r²SCAN+rVV10 predicts that C30H30N6O4 (P-1) has a VB1–VB2 splitting of 0.75 eV.